rev-vdW-DF2 with HSE06 band edges gives a Ca-on-La substitution in hexagonal lanthana (with the pure elements as reservoirs) (remark: not checked against measurements) a formation energy with Fermi level in mid gap of 1.67 eV and a most stable charge with Fermi level in mid gap of -1 e.
HSE06 gives Li on Y's site in YAG (Y3Al5O12) [Ia-3d] (with the pure elements as reservoirs) (remark: a hybrid suits this metal reservoir poorly; not checked against measurements) a formation energy with Fermi level in mid gap of 6.51 eV, a most stable charge with Fermi level in mid gap of -2 e, a formation energy with Fermi level at valence band top (charge +4) of 8.36 eV, a formation energy with Fermi level at valence band top (charge +1) of 9.42 eV, a formation energy with Fermi level at valence band top (charge 0) of 10.02 eV and a formation energy with Fermi level at valence band top (charge -1) of 11.24 eV.